activated complex [Sb(N(CH3)2)3·SiH4]‡ of the gas-phase silylation to Sb(N(CH3)2)2(SiH3) + HN(CH3)2, on the singlet potential energy surface by ωB97X-D3(BJ) -> distance between the Sb and N atoms of the bond being broken 2.14 Å, Mayer bond order of the breaking Sb–N bond 0.67, distance between the H and Si atoms of the bond being broken 1.96 Å, Mayer bond order of the breaking H–Si bond 0.63, Sb-Si distance (forming bond) 3.50 Å, Sb–Si Mayer bond order (forming bond) 0.14
product complex of the gas-phase ligand exchange Sb(N(CH3)2)3 + Zn(C2H5)2 → Sb(N(CH3)2)2(C2H5) + Zn(N(CH3)2)(C2H5), singlet spin state by ωB97X-D3(BJ) -> Sb-N bond length (bond that breaks during the reaction) 2.62 Å, Mayer bond order of the Sb–N bond broken in the reaction 0.23, Zn-C bond length (bond that breaks during the reaction) 3.37 Å, Mayer bond order of the Zn–C bond broken in the reaction 0.03, Sb-C bond distance (bond that forms during the reaction) 2.14 Å, Sb–C Mayer BO (bond made in the reaction) 1.03